First-principles data

## YLuTa₂O₈ (No. 5), point defect F_O (site 4 of 4), 6.25% F substitution
r²SCAN results
total magnetization of the cell: 1 Bohr magnetons
maximum spin magnetic moment on a single atom: 0.638 Bohr magnetons

## rock-salt GaN (Fm-3m), W substituting for Ga, 1 in 16
GGA-PBEsol results
remark: doubtful: the moment doesn't fit the electron count, so bands are partly filled on this k-mesh
total magnetization of the cell: 2.157 Bohr magnetons
maximum spin magnetic moment on a single atom: 1.473 Bohr magnetons

## Ga5AlP5Sb (Pmm2), Sn substituting for P (site 2 of 5), 1 in 20
r²SCAN results
remark: doubtful
total magnetization of the cell: 0.261 Bohr magnetons
maximum spin magnetic moment on a single atom: 0.030 Bohr magnetons

## HfSn₂Se₆ (No. 164), point defect V_Se× (site 1 of 3), cell size N_atoms = 36
MS0 results
remark: doubtful: the moment doesn't fit the electron count, so bands are partly filled on this k-mesh
total magnetization of the cell: 1.171 Bohr magnetons
maximum spin magnetic moment on a single atom: 0.164 Bohr magnetons